Calculated properties

We ran r2SCAN meta-GGA on MgUHf2N4 in #139 and found that its magnetic moment per atom is 0.00 μB per atom.

When lithium thiogallate in #152 is calculated with r2SCAN+rVV10, the heat of formation is -1.10 eV/atom.

We ran r2SCAN+D3 on LaSb3F12 in P1 and found that its heat of formation is -2.96 eV/atom.

We ran r2SCAN meta-GGA on RbSbOF4 in Imma and found that its heat of formation is -2.58 eV/atom.